DFT results

| Compound | Space group | Theory | Remark | Result |
|---|---|---|---|---|
| (2 1 0)-oriented antiperovskite CLa3Sn surface | - | r2SCAN+rVV10 | - | surface energy 1.08 J/m2 |
| Bi4F2O5 | P21 | DD-RSH-CAM with spin-orbit coupling | - | computed band gap 4.79 eV |
| Ca2Cu3Rh | R-3m | DFT (r2SCAN) | - | net magnetic moment 0.00 μB/atom |
| (0001)-oriented Co3Pd4Rh2 surface | R-3m | DFT (r2SCAN) | - | adsorption energy of O by r2SCAN 1.46 eV |
| AgNpO4 | R-3m | DFT (r2SCAN) | - | density 8.77 g/cm³; energy above competing phases 62 meV/atom; cohesive energy 5.08 eV/atom |
| AsHf2 | Pnnm | DFT (r2SCAN) | - | volume 19.5 Å³/atom |
| AgAsF2O2 | Cmmm | hybrid DFT (HSE06) | - | computed band gap 1.70 eV |
| Ag2CdS3SiTe | Cm | the Wannier-Mott model (on r2SCAN's masses and permittivity) | by the Wannier-Mott model | computed binding energy of the exciton that the optical gap counts 0.04 eV |